Computed values

Calculations on CuNiPt2 (P-6m2, No. 187) with DFT (PBE) yield a ħω_p,c of 3.880 eV, a direction-averaged ρλ of 6.959 10⁻¹⁶ Ω m², a product of resistivity and electron mean free path in the ab plane of 5.721 10⁻¹⁶ Ω m² and a ρλ along the c-axis of 12.27 10⁻¹⁶ Ω m².
With DFT (PBE), we obtain for CoFe2Mn (P3m1, No. 156) a ħω_p,c of 4.650 eV, a direction-averaged ρλ of 5.534 10⁻¹⁶ Ω m², a product of resistivity and electron mean free path in the ab plane of 4.907 10⁻¹⁶ Ω m² and a ρλ along the c-axis of 7.435 10⁻¹⁶ Ω m².
Calculations on WTaC (P3m1, No. 156) (lattice fixed to that of TaNbC) with DFT (PBEsol) (remark: doubtful) yield a ħω_p,c of 5.944 eV.
Calculations on NiCo2Ru (P3m1, No. 156) with DFT (PBEsol) yield a ħω_p,c of 4.729 eV, a direction-averaged ρλ of 6.210 10⁻¹⁶ Ω m², a product of resistivity and electron mean free path in the ab plane of 5.759 10⁻¹⁶ Ω m² and a ρλ along the c-axis of 7.364 10⁻¹⁶ Ω m².
Calculations on VSe2 (R3m, No. 160) with PBE+D3(BJ) yield a ħω_p,c of 1.558 eV, a direction-averaged ρλ of 34.87 10⁻¹⁶ Ω m², a product of resistivity and electron mean free path in the ab plane of 25.72 10⁻¹⁶ Ω m² and a ρλ along the c-axis of 121.0 10⁻¹⁶ Ω m².
Calculations on Cu3Ni (R-3m, No. 166) with DFT (PBEsol) yield a ħω_p,c of 6.056 eV, a direction-averaged ρλ of 7.353 10⁻¹⁶ Ω m², a product of resistivity and electron mean free path in the ab plane of 6.519 10⁻¹⁶ Ω m² and a ρλ along the c-axis of 9.883 10⁻¹⁶ Ω m².
Calculations on NiCo2Ir (P3m1, No. 156) with DFT (PBE) yield a ħω_p,c of 3.743 eV, a direction-averaged ρλ of 7.041 10⁻¹⁶ Ω m², a product of resistivity and electron mean free path in the ab plane of 5.979 10⁻¹⁶ Ω m² and a ρλ along the c-axis of 10.92 10⁻¹⁶ Ω m².
With DFT (PBEsol), we obtain for BaTaSe2 (P-6m2, No. 187) (remark: doubtful) a ħω_p,c of 1.457 eV and a ρλ along the c-axis of 76.50 10⁻¹⁶ Ω m².
Calculations on PdNi2 (I4/mmm) with DFT (PBEsol) yield a ħω_p,c of 6.200 eV, a direction-averaged ρλ of 4.826 10⁻¹⁶ Ω m², a product of resistivity and electron mean free path in the ab plane of 4.553 10⁻¹⁶ Ω m² and a ρλ along the c-axis of 5.486 10⁻¹⁶ Ω m².
Calculations on CoRu2 (P-3m1, No. 164) with DFT (PBE) yield a ħω_p,c of 6.750 eV, a direction-averaged ρλ of 4.119 10⁻¹⁶ Ω m², a product of resistivity and electron mean free path in the ab plane of 3.703 10⁻¹⁶ Ω m² and a ρλ along the c-axis of 5.310 10⁻¹⁶ Ω m².
With DFT (PBEsol), we obtain for RhCoRu (I4mm, No. 107) a ħω_p,c of 5.806 eV, a direction-averaged ρλ of 4.830 10⁻¹⁶ Ω m², a product of resistivity and electron mean free path in the ab plane of 4.176 10⁻¹⁶ Ω m² and a ρλ along the c-axis of 7.032 10⁻¹⁶ Ω m².
With DFT (PBE), we obtain for AlCo (P63/mmc, No. 194) a ħω_p,c of 6.950 eV, a direction-averaged ρλ of 8.128 10⁻¹⁶ Ω m², a product of resistivity and electron mean free path in the ab plane of 10.83 10⁻¹⁶ Ω m² and a ρλ along the c-axis of 5.421 10⁻¹⁶ Ω m².
With DFT (PBE), we obtain for CoRuTaTi (P4mm, No. 99) a ħω_p,c of 3.933 eV, a direction-averaged ρλ of 12.48 10⁻¹⁶ Ω m², a product of resistivity and electron mean free path in the ab plane of 12.14 10⁻¹⁶ Ω m² and a ρλ along the c-axis of 13.22 10⁻¹⁶ Ω m².